Crystal; Symmetry; Case; Method; Remark; Result
tetragonal molybdenum disilicide; -; -; PBE; -; lowest optical phonon at the zone centre (negative if imaginary) 266.7 cm⁻¹
rhombohedral aluminium carbide; -; +2.4% biaxial strain in the (11-20) plane; PBE; -; lowest optical phonon at the zone centre (negative if imaginary) 167.2 cm⁻¹
K2RhF6; P-3m1; -; MACE-MPA-0 (machine-learned potential); -; lowest optical phonon at the zone centre (negative if imaginary) 13.01 cm⁻¹
TiPtSi; F4̄3m; +1% uniaxial strain along [001], other dimensions held; PBE; -; "lowest optical phonon at the zone centre (negative if imaginary) 242.4 cm⁻¹; mean electronic relative permittivity 18.41; long-wavelength refractive index (mean over directions) 4.291"
WMoS2Se2; -; sheet; PET-MAD-S 1.6+D3(BJ) (machine-learned potential); -; lowest optical phonon at the zone centre (negative if imaginary) 120.8 cm⁻¹
PbSi2CGe2; Imm2; -; PBE; -; lowest optical phonon at the zone centre (negative if imaginary) 40.43 cm⁻¹
KScSn2O6; Amm2; -; MACE-MPA-0 (machine-learned potential); -; lowest optical phonon at the zone centre (negative if imaginary) 57.51 cm⁻¹
HfZrVN3; Imm2; -; SevenNet-l3i5 (machine-learned potential); -; lowest optical phonon at the zone centre (negative if imaginary) 127.5 cm⁻¹
BeGa₂P₂S; P6̄m2; -; SevenNet-0 (machine-learned potential); -; lowest optical phonon at the zone centre (negative if imaginary) -100.2 cm⁻¹
TiVO4; I-4m2; -; MACE-MPA-0 (machine-learned potential); -; lowest optical phonon at the zone centre (negative if imaginary) 26.43 cm⁻¹
RuPt; P4/mmm; -; PBEsol; -; lowest optical phonon at the zone centre (negative if imaginary) 163.9 cm⁻¹
ordered In₀.₅Ga₀.₅Se₀.₇₅Te₀.₂₅; P3m1; -; PET-OMAD-S+D3(BJ) (machine-learned potential); -; lowest optical phonon at the zone centre (negative if imaginary) 22.12 cm⁻¹
GaB5P6; Cm; -; MACE-MPA-0 (machine-learned potential); -; lowest optical phonon at the zone centre (negative if imaginary) 88.87 cm⁻¹
fluorite PrO2; Fm-3m; at 4 GPa; PBEsol; -; lowest optical phonon at the zone centre (negative if imaginary) 306.7 cm⁻¹
AsGaAl₂N₄; P4̄2m; -; SevenNet-l3i5 (machine-learned potential); -; lowest optical phonon at the zone centre (negative if imaginary) 114.9 cm⁻¹
HfTaN; Pm; -; PET-OMat-S (machine-learned potential); -; lowest optical phonon at the zone centre (negative if imaginary) 75.32 cm⁻¹
wurtzite gallium(III) phosphide; -; -; LDA; -; lowest optical phonon at the zone centre (negative if imaginary) 73.27 cm⁻¹
tetragonal BTO; P4mm; at 8 GPa; PBEsol; -; lowest optical phonon at the zone centre (negative if imaginary) -54.18 cm⁻¹
WSSe; R3m; +0.75% biaxial strain in the (0001) plane; PBE+D3(BJ); -; lowest optical phonon at the zone centre (negative if imaginary) 200.5 cm⁻¹
ordered Ga₀.₅In₀.₅As₀.₅Sb₀.₅; R3m; -; LDA; -; lowest optical phonon at the zone centre (negative if imaginary) 42.37 cm⁻¹
Ge5Si; P3m1; +1% biaxial strain in the (0001) plane; GFN1-xTB (tight binding); -; lowest optical phonon at the zone centre (negative if imaginary) 49.06 cm⁻¹
WSe₃ (tungsten triselenide); P4/ncc; -; PBE; doubtful: it relaxed to a cell whose proportions differ from the given one's by over 8%; lowest optical phonon at the zone centre (negative if imaginary) -31.10 cm⁻¹
Ga2S3; -; sheet; PBE; -; lowest optical phonon at the zone centre (negative if imaginary) -179.6 cm⁻¹
CaIn₂Al₂; Imm2; -; PET-OMat-S (machine-learned potential); doubtful: it relaxed to a cell whose proportions differ from the given one's by over 8%; lowest optical phonon at the zone centre (negative if imaginary) -27.58 cm⁻¹
SrMg₂Tl; P4/mmm; -; PBEsol; -; lowest optical phonon at the zone centre (negative if imaginary) 66.65 cm⁻¹
BiNbO₄ (bismuth niobate); Cmmm; -; PBEsol; -; lowest optical phonon at the zone centre (negative if imaginary) -185.1 cm⁻¹
GaAlPSb; R3m; -; PBE; -; lowest optical phonon at the zone centre (negative if imaginary) 70.97 cm⁻¹
HfSi₅N₈; Pm; -; GFN1-xTB (tight binding); -; lowest optical phonon at the zone centre (negative if imaginary) 51.61 cm⁻¹
PTaO₄; Cmcm; on the lattice of PVO4; SevenNet-0 (machine-learned potential); -; lowest optical phonon at the zone centre (negative if imaginary) -54.73 cm⁻¹
CuAu-ordered Ga2PAs; P-4m2; -2% biaxial strain in the (001) plane; PBEsol; -; lowest optical phonon at the zone centre (negative if imaginary) 79.69 cm⁻¹
Ta10Ge5Si; Fmm2; -; MACE-MPA-0 (machine-learned potential); -; lowest optical phonon at the zone centre (negative if imaginary) 80.66 cm⁻¹
Ga₄In₂N₃Sb₃; Cm; -; PET-MAD-S 1.6 (machine-learned potential); -; lowest optical phonon at the zone centre (negative if imaginary) -47.84 cm⁻¹